{"formula": "bare (111)-oriented platinum surface", "case": "surface Pt atom (bonded to 9 Pt, and to Ga of the adsorbate; 0.1 Å above the adsorbate-free surface's top heavy atom; one of 3 alike) beside reacted GaMe3 (split into CH3Ga (on Pt) and 2 × CH3 (on Pt)), surface coverage 0.94 nm⁻²", "xc": "RPBE ΔSCF on r²SCAN+rVV10 geometries", "remark": "its lab check passed, but had no case like this; other products may be lower", "BE(Pt 4f7/2) relative to the Fermi edge with single-line experimental calibration [eV]": 71.03, "Pt 4f7/2 BE shift from the substrate signal [eV]": -0.03}